First-principles data

## V-Zn-Ga compound VZn2Ga in P4/mmm, tetragonal, neutral vanadium-on-zinc antisite, 32-atom cell
LDA results
average DOS within approximately ±0.4 eV of the Fermi level: 0.481 states/eV per atom

## Y2Cu2Te (yttrium copper telluride) in P-6m2, hexagonal, cobalt on the copper site (site 2 of 2), 1 in 12
GAM results
average DOS within approximately ±0.4 eV of the Fermi level: 0.649 states/eV per atom

## ordered Si0.5Ge0.25Sn0.25 in Pmm2, orthorhombic, neutral germanium-site vacancy (next to 4 Si), 32-atom cell, from the pure elements
LDA results
ΔEf: 3.3 eV

## Al2InNAs2 in P3m1, trigonal, (11-20) surface plane, 5.8 Å film
N12-SX results
computed Eg: 1.4 eV

## Au-Zn-In compound Au2Zn2In in P4/mbm, tetragonal, (100) surface plane, 11.7 Å film
SG4 results
remark: doubtful: it includes the strain energy of another functional's geometry
surface energy: 0.9 J m⁻²

## MoCuO4-III, selenium on the copper site, 1 in 4
PBEsol results
remark: not the ground state
average DOS within approximately ±0.4 eV of the Fermi level: 0.260 states/eV per atom
spin polarisation of the electronic states near the Fermi level: -43.65 %
cell spin magnetic moment: 1 μ_B
highest spin magnetic moment among all atomic sites: 0.373 μ_B

## La-Ag-Cu compound La5Ag4Cu in P4/mmm, tetragonal, (110) surface plane, 7.8 Å film
PET-MAD-S 1.6 (machine-learned potential) results
surface energy: 0.8 J m⁻²

## SrIrCuZn in R3m, (11-20) surface, 6.4 Å film
HSE06 results
computed Eg: 0.0 eV